Relaxed structures from a DFT study of Bi on As's site at the As core of the perfect 60° dislocation in GaAs (F-43m)

They can include metastable forms and reference structures, such as a clean host or a free molecule. Learned potentials proposed many of the starting structures, and made any amorphous part.

The defect in the dipole's cell (As287BiGa288), relaxed in r2SCAN:
576
Lattice="18.9511 -19.7375 -0.8986 22.6495 19.7375 0.508 0 0 16.0337" pbc="T T T"
As 24.824 -0.432 -0.227
As 23.016 -3.705 0.013
Ga 18.337 -2.879 -0.001
Ga 25.322 -2.868 0.016
Ga 23.18 -6.167 0.142
As 16.101 -3.753 0.085
As 20.64 -16.859 0.21
Ga 23.019 -16.02 0.207
As 23.188 -13.554 0.236
As 25.607 -10.269 0.232
Ga 20.929 -9.45 0.223
As 20.875 -6.989 0.164
As 27.959 -6.918 0.208
Ga 16.269 -6.193 0.223
As 30.337 -3.433 0.19
Ga 16.121 -16.035 0.268
As 16.277 -13.581 0.327
Ga 25.551 -12.762 0.252
Ga 18.581 -12.739 0.266
As 18.625 -10.284 0.267
Ga 27.954 -9.437 0.272
Ga 30.3 -5.989 0.273
Ga 14.072 -9.48 0.386
As 14.013 -7.058 0.389
Ga 11.641 -3.013 0.419
As 11.122 -0.638 0.382
As 11.789 -10.293 0.511
Ga 32.875 -2.738 0.495
Ga 9.478 -6.378 0.622
As 7.164 -7.055 0.724
As 9.472 -3.998 0.747
As 40.423 -0.436 0.664
As 33.5 -0.317 0.739
Ga 35.911 0.445 0.695
As 36.46 2.867 0.838
Ga 5.145 -2.893 0.872
Ga 8.047 0.136 1.044
Ga 1.193 0.443 1.047
Ga 32.139 3.969 1.008
Ga 34.448 7.04 0.961
As 5.635 -0.482 1.068
Bi 8.897 2.712 1.129
As 29.904 3.11 1.143
As 32.134 6.357 1.06
Ga 27.565 7.074 1.24
Ga 29.817 10.277 1.164
Ga 11.568 3.518 1.29
As 11.354 6.043 1.256
Ga 13.678 6.958 1.33
As 13.672 9.469 1.277
As 27.524 9.493 1.257
Ga 25.325 13.576 1.34
Ga 25.448 3.743 1.413
As 18.411 6.155 1.409
As 25.317 6.188 1.353
Ga 20.716 6.983 1.404
As 20.671 9.444 1.377
Ga 16.014 10.285 1.35
Ga 22.974 10.277 1.351
As 23.022 12.732 1.381
As 16.069 12.77 1.355
Ga 18.428 13.562 1.398
As 25.483 16.024 1.418
As 14.451 -0.544 1.547
As 16.268 2.839 1.467
As 23.215 2.861 1.505
Ga 18.567 3.689 1.494
As 18.621 16.024 1.459
Ga 20.995 16.865 1.466
Ga 16.68 0.389 1.669
Ga 23.621 0.422 1.733
As 21.365 -0.438 1.751
As 28.274 -0.356 1.774
As 19.52 -3.715 2.025
Ga 21.795 -2.878 1.987
As 26.605 -3.654 2.064
Ga 14.934 -2.93 2.072
Ga 28.949 -2.768 2.123
Ga 30.269 0.905 2.069
Ga 19.531 -16.021 2.222
Ga 22.04 -12.731 2.244
As 22.094 -10.265 2.23
Ga 24.423 -9.446 2.226
As 17.422 -7.012 2.227
As 24.389 -6.971 2.162
Ga 19.699 -6.169 2.159
Ga 26.716 -6.134 2.187
As 17.196 -16.883 2.259
As 19.71 -13.563 2.263
Ga 15.183 -12.728 2.345
As 29.12 -10.313 2.297
Ga 17.485 -9.458 2.276
As 31.477 -6.882 2.309
As 15.202 -10.294 2.375
Ga 12.872 -6.266 2.411
As 12.75 -3.853 2.398
Ga 10.643 -9.528 2.538
Ga 33.855 -6.119 2.455
As 34.014 -3.635 2.506
As 10.618 -7.132 2.598
Ga 36.45 -2.861 2.57
As 36.968 -0.432 2.687
Ga 39.349 0.422 2.677
Ga 6.073 -6.219 2.755
Ga 8.459 -3.137 2.809
Ga 32.57 0.731 2.787
As 6.151 -3.791 2.854
Ga 35.463 3.788 2.862
As 35.543 6.209 2.943
As 2.259 -0.415 3.049
As 33.172 3.086 2.981
As 9.034 -0.776 3.107
Ga 4.635 0.436 3.089
As 5.167 2.869 3.127
Ga 30.999 7.114 3.088
As 30.968 9.514 3.146
Ga 28.762 3.905 3.165
As 7.749 6.148 3.186
As 28.72 6.311 3.227
Ga 10.145 6.894 3.242
Ga 7.583 3.67 3.253
As 24.114 9.454 3.348
Ga 12.49 10.325 3.261
Ga 26.395 10.301 3.278
As 26.424 12.735 3.328
Ga 13.159 0.229 3.435
As 12.734 2.712 3.353
As 26.6 2.914 3.423
Ga 15.035 3.644 3.448
As 14.893 6.131 3.358
As 21.887 6.161 3.414
Ga 17.217 6.973 3.401
Ga 24.164 7.006 3.362
As 17.186 9.45 3.363
Ga 19.513 10.267 3.382
As 19.573 12.732 3.399
Ga 21.901 13.565 3.396
Ga 24.428 16.888 3.442
As 19.773 2.86 3.525
Ga 22.046 3.705 3.494
As 22.093 16.023 3.461
As 17.902 -0.445 3.721
Ga 20.161 0.413 3.715
Ga 27.043 0.499 3.725
As 24.824 -0.432 3.781
As 23.016 -3.704 4.021
Ga 18.337 -2.878 4.007
Ga 25.321 -2.868 4.024
As 16.102 -3.753 4.095
As 20.622 -16.859 4.227
Ga 22.994 -16.022 4.229
As 23.187 -13.553 4.249
As 25.603 -10.251 4.249
Ga 20.928 -9.449 4.231
As 20.875 -6.989 4.172
As 27.959 -6.915 4.217
Ga 16.269 -6.193 4.232
Ga 23.18 -6.167 4.15
As 30.338 -3.432 4.198
Ga 16.121 -16.035 4.276
As 16.277 -13.581 4.335
Ga 18.58 -12.739 4.274
Ga 25.546 -12.735 4.276
As 18.625 -10.283 4.275
Ga 27.954 -9.433 4.282
Ga 30.301 -5.988 4.282
Ga 14.072 -9.48 4.394
As 14.014 -7.058 4.398
Ga 11.648 -3.024 4.426
As 11.136 -0.651 4.383
As 11.789 -10.293 4.52
Ga 32.876 -2.737 4.504
Ga 9.482 -6.391 4.635
As 7.165 -7.057 4.734
As 40.418 -0.437 4.674
As 33.502 -0.317 4.747
Ga 35.912 0.444 4.702
As 9.483 -4.014 4.765
As 36.46 2.866 4.846
Ga 5.168 -2.863 4.884
Ga 32.139 3.969 5.017
Ga 34.448 7.04 4.969
As 5.707 -0.446 5.083
Ga 8.135 0.326 5.074
Ga 1.187 0.441 5.06
As 32.134 6.357 5.069
As 8.817 2.745 5.185
As 29.904 3.11 5.151
Ga 27.565 7.074 5.249
Ga 29.817 10.275 5.173
Ga 11.362 3.461 5.284
As 11.321 6.009 5.266
Ga 13.66 6.927 5.337
As 13.66 9.448 5.285
As 27.525 9.492 5.266
Ga 25.332 13.586 5.349
Ga 25.449 3.744 5.421
As 18.413 6.155 5.419
As 25.317 6.188 5.362
Ga 20.717 6.985 5.414
As 20.673 9.446 5.386
Ga 16.005 10.274 5.359
Ga 22.976 10.281 5.36
As 23.028 12.738 5.389
As 16.064 12.762 5.364
Ga 18.424 13.558 5.407
As 25.501 16.038 5.429
As 16.278 2.837 5.489
As 23.215 2.861 5.514
Ga 18.573 3.69 5.509
As 18.618 16.021 5.468
Ga 20.992 16.864 5.476
As 14.45 -0.543 5.56
Ga 16.681 0.385 5.679
Ga 23.621 0.423 5.742
As 21.365 -0.437 5.76
As 28.274 -0.357 5.782
As 19.521 -3.714 6.033
Ga 21.795 -2.877 5.995
As 26.605 -3.654 6.073
Ga 14.935 -2.93 6.083
Ga 28.949 -2.769 6.13
Ga 30.268 0.905 6.074
Ga 19.521 -16.019 6.236
As 22.092 -10.263 6.239
Ga 24.419 -9.438 6.24
As 17.422 -7.012 6.236
As 24.386 -6.965 6.173
Ga 19.699 -6.168 6.168
Ga 26.716 -6.133 6.196
As 17.189 -16.882 6.271
As 19.707 -13.561 6.273
Ga 22.036 -12.729 6.251
As 29.118 -10.316 6.305
Ga 17.485 -9.457 6.284
As 31.476 -6.885 6.317
Ga 15.182 -12.728 6.353
As 15.202 -10.294 6.383
Ga 12.874 -6.267 6.421
As 12.753 -3.854 6.41
Ga 10.645 -9.532 6.55
Ga 33.853 -6.121 6.464
As 34.012 -3.637 6.515
As 10.622 -7.136 6.611
Ga 36.449 -2.863 6.579
As 36.964 -0.432 6.697
Ga 39.345 0.422 6.688
Ga 6.077 -6.212 6.762
Ga 8.463 -3.104 6.798
Ga 32.569 0.73 6.794
As 6.159 -3.78 6.862
Ga 35.462 3.787 6.869
As 33.171 3.085 6.989
As 35.543 6.208 6.951
As 9.048 -0.735 7.1
As 2.266 -0.415 7.054
Ga 4.645 0.437 7.083
As 5.196 2.865 7.117
Ga 31 7.113 7.097
Ga 7.649 3.618 7.167
Ga 28.764 3.904 7.173
As 7.757 6.115 7.173
As 28.721 6.31 7.236
Ga 10.136 6.892 7.247
As 30.969 9.513 7.155
As 12.672 2.706 7.324
Ga 12.488 10.32 7.269
Ga 26.397 10.305 7.287
As 26.427 12.74 7.336
Ga 13.147 0.234 7.441
As 26.601 2.914 7.431
Ga 14.994 3.637 7.438
As 14.883 6.124 7.367
As 21.888 6.161 7.422
Ga 17.211 6.968 7.409
Ga 24.165 7.008 7.371
As 17.182 9.445 7.372
As 24.116 9.457 7.357
Ga 19.511 10.264 7.39
As 19.572 12.73 7.407
Ga 21.901 13.564 7.403
Ga 24.431 16.889 7.448
As 19.777 2.859 7.536
Ga 22.048 3.706 7.505
As 22.095 16.022 7.469
As 17.902 -0.445 7.732
Ga 20.162 0.412 7.724
Ga 27.045 0.499 7.733
As 24.825 -0.431 7.789
As 23.015 -3.7 8.03
Ga 18.339 -2.879 8.017
Ga 25.322 -2.867 8.032
As 16.104 -3.754 8.104
As 20.636 -16.859 8.226
Ga 23.016 -16.025 8.223
As 25.605 -10.268 8.248
Ga 20.926 -9.447 8.239
As 20.874 -6.987 8.18
As 27.958 -6.918 8.224
Ga 16.271 -6.194 8.241
Ga 23.177 -6.16 8.159
As 30.336 -3.434 8.207
Ga 16.113 -16.034 8.286
As 16.274 -13.58 8.344
As 23.187 -13.556 8.253
Ga 25.552 -12.76 8.269
Ga 18.577 -12.737 8.283
As 18.623 -10.282 8.284
Ga 27.952 -9.437 8.289
Ga 30.299 -5.991 8.29
Ga 14.073 -9.481 8.403
As 14.016 -7.06 8.407
Ga 11.646 -3.021 8.434
As 11.136 -0.647 8.401
As 11.792 -10.299 8.528
Ga 32.873 -2.739 8.512
Ga 9.478 -6.376 8.637
As 7.165 -7.053 8.741
As 40.422 -0.437 8.68
Ga 35.907 0.444 8.712
As 9.473 -3.994 8.76
As 33.497 -0.318 8.756
Ga 5.17 -2.859 8.891
As 36.454 2.867 8.856
Ga 32.139 3.968 9.025
Ga 34.449 7.036 8.978
As 5.707 -0.442 9.087
Ga 8.135 0.323 9.083
Ga 1.193 0.443 9.063
As 32.135 6.356 9.077
As 8.824 2.738 9.155
As 29.904 3.109 9.16
Ga 29.818 10.277 9.181
Ga 11.36 3.451 9.289
As 11.316 6.003 9.27
Ga 13.653 6.924 9.346
Ga 27.566 7.075 9.257
As 13.658 9.446 9.294
As 27.526 9.495 9.274
Ga 25.452 3.744 9.429
As 18.41 6.154 9.426
As 25.318 6.188 9.37
Ga 20.715 6.983 9.421
As 20.672 9.444 9.394
Ga 16.003 10.272 9.367
Ga 22.976 10.281 9.368
As 23.028 12.738 9.397
As 16.063 12.76 9.372
Ga 18.424 13.557 9.414
Ga 25.333 13.587 9.357
As 25.502 16.039 9.436
As 16.258 2.835 9.483
As 23.22 2.861 9.521
Ga 18.56 3.688 9.511
As 18.619 16.021 9.475
Ga 20.994 16.864 9.483
As 14.447 -0.543 9.566
Ga 16.676 0.386 9.687
As 21.366 -0.438 9.769
As 28.274 -0.356 9.79
Ga 23.622 0.422 9.75
As 19.521 -3.715 10.043
Ga 21.796 -2.878 10.005
As 26.605 -3.653 10.081
Ga 14.934 -2.929 10.089
Ga 28.949 -2.768 10.139
Ga 30.268 0.905 10.086
Ga 19.522 -16.019 10.233
As 22.092 -10.263 10.244
Ga 24.418 -9.437 10.235
As 17.422 -7.012 10.246
As 24.386 -6.964 10.176
Ga 19.7 -6.169 10.177
Ga 26.716 -6.133 10.203
As 17.19 -16.883 10.273
As 19.707 -13.561 10.278
Ga 22.036 -12.729 10.255
As 29.118 -10.316 10.312
Ga 17.485 -9.458 10.294
As 31.476 -6.886 10.325
Ga 15.182 -12.728 10.363
As 15.202 -10.294 10.393
Ga 12.874 -6.267 10.428
As 12.753 -3.854 10.416
Ga 33.853 -6.122 10.471
As 34.012 -3.637 10.522
Ga 10.645 -9.532 10.552
As 10.621 -7.136 10.608
Ga 36.448 -2.863 10.586
As 36.965 -0.433 10.702
Ga 39.345 0.421 10.692
Ga 6.076 -6.212 10.77
Ga 8.46 -3.103 10.805
Ga 32.57 0.731 10.805
As 6.158 -3.781 10.869
Ga 35.462 3.787 10.881
As 33.171 3.085 10.999
As 35.542 6.208 10.962
As 9.041 -0.735 11.113
As 2.265 -0.416 11.061
Ga 4.644 0.436 11.087
As 5.195 2.865 11.121
Ga 7.648 3.617 11.131
Ga 31 7.113 11.105
Ga 28.764 3.904 11.182
As 7.756 6.114 11.177
As 28.721 6.31 11.244
As 30.968 9.513 11.162
As 12.672 2.704 11.332
Ga 10.135 6.891 11.251
Ga 12.488 10.32 11.277
Ga 26.397 10.305 11.294
As 26.427 12.74 11.344
As 26.601 2.914 11.44
Ga 14.994 3.637 11.443
As 14.883 6.123 11.374
As 21.888 6.161 11.429
Ga 17.211 6.967 11.417
Ga 24.166 7.008 11.378
As 17.181 9.445 11.38
As 24.116 9.456 11.364
Ga 19.511 10.264 11.398
As 19.572 12.73 11.415
Ga 21.901 13.564 11.411
Ga 13.147 0.231 11.451
As 19.778 2.859 11.535
Ga 22.049 3.705 11.508
As 22.095 16.022 11.476
Ga 24.431 16.888 11.455
As 17.902 -0.446 11.738
Ga 20.161 0.412 11.731
Ga 27.044 0.498 11.742
As 24.825 -0.432 11.798
As 23.016 -3.705 12.039
Ga 18.337 -2.879 12.025
Ga 25.322 -2.868 12.041
As 16.101 -3.753 12.112
As 20.623 -16.859 12.227
Ga 22.995 -16.022 12.218
As 25.602 -10.249 12.247
Ga 20.928 -9.449 12.248
As 20.875 -6.989 12.189
As 27.959 -6.915 12.232
Ga 16.269 -6.193 12.249
Ga 23.18 -6.167 12.168
As 30.338 -3.432 12.215
Ga 16.121 -16.035 12.294
As 23.187 -13.553 12.256
Ga 18.58 -12.739 12.291
Ga 25.545 -12.732 12.26
As 18.625 -10.284 12.292
Ga 27.954 -9.433 12.296
Ga 30.301 -5.987 12.298
As 16.277 -13.581 12.353
Ga 14.071 -9.479 12.412
As 14.014 -7.057 12.417
Ga 11.646 -3.022 12.441
As 11.133 -0.648 12.408
As 11.789 -10.292 12.537
Ga 32.876 -2.737 12.52
Ga 9.48 -6.393 12.637
As 7.163 -7.057 12.748
As 40.417 -0.437 12.687
Ga 35.912 0.444 12.719
As 9.48 -4.015 12.751
As 33.502 -0.317 12.764
Ga 5.168 -2.865 12.9
As 36.46 2.866 12.864
Ga 32.139 3.97 13.035
Ga 34.447 7.041 12.987
As 5.702 -0.447 13.092
Ga 8.124 0.327 13.094
Ga 1.185 0.441 13.067
As 8.815 2.744 13.123
As 32.134 6.357 13.086
As 29.904 3.111 13.169
Ga 29.816 10.274 13.188
Ga 11.364 3.46 13.296
As 11.32 6.008 13.276
Ga 27.565 7.073 13.265
As 13.66 9.448 13.302
As 27.524 9.492 13.282
Ga 25.449 3.743 13.438
As 18.413 6.155 13.433
As 25.317 6.187 13.378
Ga 13.66 6.926 13.356
Ga 20.717 6.985 13.428
As 20.673 9.445 13.402
Ga 16.005 10.274 13.375
Ga 22.976 10.281 13.376
As 23.028 12.737 13.405
As 16.064 12.762 13.38
Ga 18.424 13.557 13.422
Ga 25.332 13.586 13.365
As 25.5 16.038 13.444
As 16.281 2.836 13.477
As 23.215 2.861 13.53
Ga 18.575 3.689 13.512
As 18.618 16.021 13.483
Ga 20.992 16.863 13.489
As 14.447 -0.542 13.575
Ga 16.678 0.386 13.694
As 21.366 -0.439 13.776
As 28.275 -0.357 13.799
Ga 23.621 0.422 13.758
Ga 21.795 -2.879 14.013
As 19.521 -3.715 14.051
As 26.605 -3.655 14.09
Ga 14.932 -2.929 14.098
Ga 28.949 -2.769 14.147
Ga 30.269 0.904 14.092
Ga 19.532 -16.021 14.247
As 24.389 -6.971 14.188
Ga 19.7 -6.169 14.185
Ga 26.716 -6.134 14.213
As 17.197 -16.883 14.285
As 19.71 -13.563 14.287
Ga 22.04 -12.731 14.263
As 22.094 -10.265 14.254
As 29.12 -10.313 14.32
Ga 17.486 -9.458 14.302
Ga 24.423 -9.446 14.251
As 17.422 -7.012 14.253
As 31.477 -6.882 14.333
Ga 15.183 -12.729 14.371
As 15.202 -10.294 14.4
Ga 12.871 -6.263 14.438
As 12.748 -3.85 14.428
Ga 33.855 -6.119 14.48
As 34.014 -3.635 14.531
Ga 10.643 -9.526 14.564
As 10.616 -7.129 14.622
Ga 36.45 -2.861 14.595
As 36.967 -0.431 14.713
Ga 39.349 0.422 14.703
Ga 6.074 -6.217 14.777
Ga 8.472 -3.142 14.794
Ga 32.57 0.731 14.812
As 6.158 -3.789 14.876
Ga 35.463 3.788 14.888
As 33.172 3.085 15.007
Ga 7.578 3.678 15.038
As 35.543 6.209 14.969
As 9.051 -0.787 15.086
As 2.255 -0.416 15.066
Ga 4.631 0.433 15.083
As 5.166 2.868 15.112
Ga 30.999 7.114 15.114
Ga 28.762 3.904 15.191
As 7.747 6.153 15.162
As 30.968 9.514 15.171
As 12.733 2.715 15.317
As 28.72 6.31 15.252
Ga 10.144 6.894 15.256
Ga 12.49 10.326 15.284
Ga 26.395 10.302 15.303
As 26.6 2.914 15.448
Ga 15.034 3.643 15.435
As 14.892 6.13 15.383
As 21.887 6.161 15.438
Ga 17.217 6.973 15.423
Ga 24.164 7.007 15.387
As 17.185 9.45 15.388
As 24.114 9.455 15.373
Ga 19.513 10.266 15.406
As 19.572 12.731 15.424
As 26.424 12.736 15.352
Ga 21.901 13.564 15.419
Ga 13.148 0.232 15.462
As 19.774 2.86 15.547
Ga 22.046 3.705 15.518
As 22.092 16.022 15.484
Ga 24.426 16.887 15.461
As 17.902 -0.445 15.746
Ga 20.161 0.413 15.739
Ga 27.044 0.499 15.75
